When monoclinic TaPd2Cu2 (C2/m) is calculated with r2SCAN, the elastic constant C46 is 5.5 GPa.
We ran r2SCAN on monoclinic RbBaScSi3O9 (P21/c) and found that its formation energy per atom is -3.19 eV per atom.